Simulation summary

compound & space group & functional & remark & electron effective mass m* [m_0] \\
\hline
Bi$_{2}$AuK$_{4}$Rb & R$\bar{3}$m & r2SCAN & - & 0.17 \\
ordered AlP$_{0.8}$As$_{0.2}$ & Imm2 & optB88-vdW & doubtful & 0.33 \\
Cd3ZnHgSe3Te2 & Cm & HISS & - & 0.10 \\
Mg5SSeTe3 & R3m & PBEsol & - & 0.21 \\